Calculated properties

When B on Ge's site next to interstitial O in zinc-blende SiGe [F-43m] (an ordered alloy, charge -1, Cs symmetry, local vibrational mode: the highest of 11, shared by the defect's B and O) is calculated with PBEsol at r2SCAN's lattice, the harmonic wavenumber (64-site cell, one k-point) is 1179 cm-1.